Simulation summary

With HSE06, we obtain for Na<sub>3</sub>Ca<sub>3</sub>Sb<sub>2</sub>Bi (space group #189) a ΔH<sub>f</sub> of -0.84 eV per atom. Calculations on the point defect Ni<sub>Ta</sub><sup>×</sup> in TaNiGe (space group #189) (supercell size: 27 atoms) with vdW-DF3-opt2 yield a DOS near E<sub>F</sub> (about ±0.4 eV) of 0.674 states/eV per atom. Calculations on the point defect B<sub>As</sub><sup>×</sup> (site 1 of 2) in B<sub>3</sub>N<sub>2</sub>As (space group #156) (48-atom supercell, elemental reference states) with AM05 (remark: doubtful: it includes the strain energy of another functional's geometry) yield a defect formation energy of -2.82 eV. Calculations on Co substituting for Ni in TiNiSb (space group F-43m) (1 in 8) with LDA yield a DOS near E<sub>F</sub> (about ±0.4 eV) of 1.282 states/eV per atom. With r2SCAN, we obtain for the (11-20) surface of Co5Cu (space group P-6m2) (3.7 Å film) an electron work function of 4.45 eV. Calculations on the ZrNb<sub>3</sub>Al<sub>2</sub>C<sub>2</sub> (11-20) surface (space group #156) (slab thickness = 4.7 Å) with optB88-vdW (remark: doubtful: it includes the strain energy of another functional's geometry) yield a surface energy per unit area of 2.57 J/m². With rMS-RPBEl, we obtain for the point defect Ge<sub>Nb</sub> in cubic Nb<sub>3</sub>Sn (1 out of 24) a DOS near E<sub>F</sub> (about ±0.4 eV) of 0.922 states/eV per atom. Calculations on the Sc<sub>3</sub>AsTe (010) surface (space group #11) (slab thickness = 3.9 Å) with TM (remark: doubtful: it includes the strain energy of another functional's geometry) yield a surface energy per unit area of 1.20 J/m². Calculations on the point defect Sb<sub>Te</sub> (next to 4 Hg) in CdHg<sub>4</sub>Te<sub>5</sub> (space group #82) (1 out of 15) with LDA (remark: doubtful) yield a M<sub>tot</sub> per cell of 0.000 Bohr magnetons and a highest spin magnetic moment among all atomic sites of 0.000 Bohr magnetons. Calculations on a (0001)-oriented film of Pt<sub>3</sub>Ag<sub>2</sub> (t ≈ 12 Å, outermost Pt atoms replaced with Ru) with PBEsol yield an electron work function of 5.55 eV. With r2SCAN, we obtain for the point defect Al<sub>Ga</sub> in GaSiTe<sub>4</sub> (space group #82) (1 out of 8) a substitution energy E<sub>sub</sub> of -0.32 eV. Calculations on the (010) surface of orthorhombic ZnGeN2 (space group Pna21) (16.0 Å film) with LAK (remark: doubtful: it includes the strain energy of another functional's geometry) yield a surface energy per unit area of 1.86 J/m².